transition-state theory on ωB97M-V//r2SCAN+rVV10 (no better than guessing on published processes) gives the initial uptake of (tert-butyl)phosphine with no inhibitor on Si0.5Ge0.5(100)-(2×1):H with one H bonded to each dimer atom versus amorphous SiO2 with 4.1 OH per square nanometre (10 Pa precursor partial pressure) (remark: r2SCAN+rVV10 missed its lab check on sticking probabilities; first steps on ideal surfaces, not a film's selectivity; one patch of a glass that a learned potential made; the limits are for a further step that takes 1 s or no time; the slab has a lower form; this approach missed its lab check on selectivity; uptake on SiO2 may be too low) a lower limit of the log10 uptake rate ratio (H-terminated SiGe to SiO2) at 400 °C of 6.2, a lower limit of the log10 uptake rate ratio (H-terminated SiGe to SiO2) at 500 °C of 3.9, a lower limit of the log10 uptake rate ratio (H-terminated SiGe to SiO2) at 600 °C of 2.1, an upper limit of log10 uptake-rate selectivity for H-terminated SiGe over SiO2 at 400 °C of 12.0, an upper limit of log10 uptake-rate selectivity for H-terminated SiGe over SiO2 at 500 °C of 10.6 and an upper limit of log10 uptake-rate selectivity for H-terminated SiGe over SiO2 at 600 °C of 9.5.